First-principles data

a (010)-oriented LiO3Ta surface (Cmcm) (slab thickness = 11.3 Å) was studied in DFT-PBEsol, where its average nearest-neighbour interatomic distance equals 1.873 Å, its film thickness measured between the outermost atomic centers equals 9.757 Å and its shortest interatomic distance equals 1.784 Å. Within DFT-PBEsol, a neutral vacancy on the sulfur sublattice (next to 4 Mg and 2 Zn) in Mg3S5Zn2 (I4/mmm) (50-atom host supercell, chemical potentials taken from the elemental phases) is found to have an E_form of 2.9 eV. pyrochlore Hf2La2O7 (Fd-3m) was studied in DFT (r2SCAN), where its electron effective mass m* equals 2.19 m_0. A (0001) film of Si2V (thickness: approx. 10 Å) was studied in DFT-PBEsol, where its cell parameter a equals 4.537 Å, its b-axis lattice constant equals 7.858 Å, its average nearest-neighbour interatomic distance equals 2.467 Å and its geometric thickness (center to center of the outermost atoms) equals 8.524 Å. Within DFT-PBEsol, a (100)-oriented Co2NiSi6 surface (I4/mmm) (slab thickness = 7.6 Å) is found to have a near-Fermi-level density of states (DOS, window half-width ≈ 0.2 eV) of 0.545 states/eV per atom. beta-Ge3N4 (P63/m) was studied in DFT-PBE, where its V/N equals 13 Å³ per atom. Within DFT-PBEsol, GeHf2O6 (C222) is found to have a calculated band-gap energy of 4.3 eV. A sheet of Ga5InS2Se4 (Cm) (number of layers: 1) was studied in HSE06@PBE, where its calculated band-gap energy equals 2.8 eV. Within r²SCAN+rVV10, the (110) surface of anatase TiO2 (I41/amd) (4.0 Å film) is found to have a valence band maximum below the vacuum level of 6.3 eV. As measured, TiO2 (anatase, I41/amd) has an ionisation energy of 7.3 eV (valence band maximum relative to vacuum). Within DFT-PBEsol, CuMgSb (I-4m2) (with -1.5% equibiaxial strain applied parallel to (001)) is found to have a cell parameter a of 4.295 Å and a c of 6.250 Å. Within DFT (LDA), a (100) film of HNaS (film thickness ~11 Å, plane indexed on the ordered lattice, K replacing the outermost Na atoms) is found to have a valence band maximum below the vacuum level of 4.0 eV. Within PBE+D3(BJ), a sheet of Pt2Se6V (C2/m) (2-layer) is found to have a max. atomic spin moment ms of 1.156 μ_B.